* Al2AuPdSr [P4/nmm, no. 129]: r2SCAN meta-GGA unscreened Drude plasma frequency ħω_p 5.11 eV, lowest unscreened intraband plasma energy over electric-field directions 4.23 eV, first (lowest) plasmon energy 11.49 eV, −ε1/ε2 at 633 nm 1.2, αs (opaque sample) 25 %, daylight transmission at 10 nm thickness 35 %
* Ag2CoY3 [Cmmm, no. 65]: r2SCAN meta-GGA net spin moment 0.00 μB per atom
* MgIn4 [P4/mmm]: r2SCAN meta-GGA Drude plasma frequency 7.42 eV, rms Fermi velocity ⟨v_F²⟩^(1/2) 11.6 ×10⁵ m/s, ρ0λ product 10.9 ×10⁻¹⁶ Ω m², smallest intraband plasma frequency 6.91 eV, ħω_p (max) 7.66 eV, electrical resistivity times electron mean free path (ρ·λ) for transport along the best axis 10.4 ×10⁻¹⁶ Ω m²
* Cu6Y2Ca [P6/mmm, no. 191]: r2SCAN meta-GGA dNN(Cu–Cu) 2.40 Å, distance between the nearest yttrium and copper atoms 3.03 Å, distance between the nearest calcium and copper atoms 3.04 Å
* AlAsS4 [I-4, no. 82]: r2SCAN with spin–orbit coupling energy separation of the spin-split valence bands 13 meV, CB spin splitting 0.00 meV
* LuLi3Br6 [C2/c, no. 15]: r2SCAN+rVV10 hole effective mass mh* normal to the (001) plane 1.1 m_e, effective hole mass parallel to b 3.2 m_e, hole effective mass along the a axis 3.4 m_e
* InAuPt2 [P4/mmm, no. 123]: HSE06 hybrid DFT calculated bandgap 0.00 eV
* Fe2NbY [P4/mmm, no. 123]: r2SCAN meta-GGA EFG Vzz (Y) -9.79 ×10²¹ V/m², EFG asymmetry (Y) 0.08, EFG Vzz (Nb) 9.11 ×10²¹ V/m², EFG asymmetry (Nb) 0.06, unsigned quadrupole coupling constant (QCC) of Nb 70.5 MHz, Nb NQR frequency ν_NQR (highest line) 11.7 MHz